Computed values

rhombohedral YAgSeTe (#166) was studied in MACE-MPA-0+D3(BJ) (machine-learned potential), where its lowest zone-center optical phonon frequency (negative if imaginary) equals 40.51 cm^-1.